Simulation summary

MgZnLa2Al2 (Immm, #71); PET-MAD-S 1.6 (machine-learned potential); Hill-averaged shear modulus G_H 28.17 GPa; polycrystalline Young's modulus (Hill) 71.28 GPa; Voigt-Reuss-Hill Poisson ratio ν_VRH 0.265; speed of sound (longitudinal, polycrystalline) 4.329 km s⁻¹; isotropic aggregate V_S 2.446 km s⁻¹; elastic Debye temperature θ_D 277.8 K
Cs4AuH3 (Pmmm, #47); GGA-PBEsol; atomic volume 35.1 Å³/atom
Sn3Ge5Pb6 (Cm); GGA-PBEsol; E_form 0.21 eV per atom
Cu2ZnZrS4 (Pmn21, #31); PET-OMat-S+D3(BJ) (machine-learned potential); E_form -0.84 eV per atom
W2MoSe4Te2 (P3m1), +1.5% biaxial strain in the (0001) plane; rev-vdW-DF2; atomic volume 23.4 Å³/atom
FeCo15Ni4 (P4/mmm, #123); vdW-DF2 (remark: doubtful: it includes the strain energy of another functional's geometry); E_form 0.06 eV per atom
Ag3AuSb4Te4 (P1, #1), chemically ordered, Cm; optB88-vdW; N(E) within ~0.4 eV of E_F 0.296 states/eV per atom
UFe2Si2 (I4/mmm, #139), +2.25% biaxial strain parallel to (001); DFT-LDA; magnetic moment 0.00 μ_B/atom
TiTaMo4 (F-43m, #216); r²SCAN; atomic volume 16.9 Å³/atom
Sc2In2C (R-3m, #166); r2SCAN+SOC; E_form -0.59 eV per atom
BeZnHg3Te5 (Pm, #6), biaxially strained by -3% in the (001) plane, cell otherwise fixed; PBE0; calculated direct gap E_g,dir 1.510 eV
CrFe4Rh (F-43m, #216), biaxially strained by +2.25% in the (001) plane, cell otherwise fixed; r²SCAN (remark: doubtful); orbital contribution to the magnetic moment of the most magnetic element -0.036 μB; energy relative to the unstrained structure 15.66 meV atom⁻¹; average in-plane normal stress (+ tensile, − compressive) 7.904 GPa
WMoS2Se2 (P3m1, #156); PET-MAD-S 1.6 (machine-learned potential) (remark: doubtful: it includes the strain energy of another functional's geometry); E_form -0.82 eV per atom
2H-BaNiO3, -1% biaxial strain parallel to (11-20); HSE (remark: doubtful); electron effective mass m* 1.39 mₑ
GaBN2 (P3m1, #156), -2% biaxial strain parallel to (0001); HSE (remark: doubtful); electron effective mass m* 0.42 mₑ
Cr5NiSe8 (P2/m); PBEsol+DMFT; largest paramagnetic-state d-shell local moment at long times 3.611 μB; maximum equal-time d-shell moment 3.795 μB
C3H5NTe2 (P-1, #2); HSE06+D3(BJ); atomic volume 14.5 Å³/atom
Y2PdAg (Fm-3m), on the lattice of Sc2PdAg; AM05; N(E) within ~0.2 eV of E_F 0.748 states/eV per atom; mean magnitude of the group velocity on the Fermi surface 4.826 10⁵ m/s
ReNb2S3Se3 (P3m1, #156); PBEsol+DMFT; calculated energy gap 0.00 eV
Cu3In (Pmmn, #59); r²SCAN; E_form -0.01 eV per atom
Si3GeC2 (Cmc21, #36), +1% uniaxial strain parallel to [100]; r²SCAN; atomic volume 13.3 Å³/atom
BaCaTe2 (P4/mmm, #123); vdW-DF-C09; Hill-averaged shear modulus G_H 23.16 GPa; polycrystalline Young's modulus (Hill) 58.34 GPa; elastic stiffness coefficient c11 69.66 GPa; elastic stiffness coefficient c12 42.76 GPa; elastic stiffness coefficient c13 10.23 GPa
AgRu2Al3In (Amm2, #38), +3.6% biaxial strain parallel to (001); GGA-PBEsol; atomic volume 15.8 Å³/atom
La3RhAl3Sn2 (P-62m); PET-MAD-S 1.6 (machine-learned potential); atomic volume 24.8 Å³/atom
He (Im-3m); GW (G0W0@PBEsol); calculated direct gap E_g,dir 27.83 eV
Lu4Sn3PbO14 (R-3m, #166); MACE-MPA-0 (machine-learned potential); E_form -2.63 eV per atom
ZrGa (Cmcm); HSE; calculated energy gap 0.00 eV
NaBrF2 (R-3m); r²SCAN; direction-averaged hole mass m_h (harmonic mean) 1.281 mₑ
C4H5AsO4S (P-1, #2); rVV10 (remark: doubtful); b 7.424 Å
AgSn2Se3 (Immm, #71), biaxially strained by +2% in the (001) plane, cell otherwise fixed; TPSS; N(E) within ~0.2 eV of E_F 0.377 states/eV per atom
Ti6CrSb2 (Amm2, #38); OFR2 (remark: doubtful: it includes the strain energy of another functional's geometry); E_form -0.32 eV per atom
CrSb3Se6S2 (C2/m, #12); r2SCAN+rVV10; unit-cell edge length a 12.91 Å; b 7.502 Å; c lattice constant 7.467 Å; ρ 5.360 g/cm³; mean nearest-neighbor separation 2.569 Å; conventional unit cell angle β 125.1 deg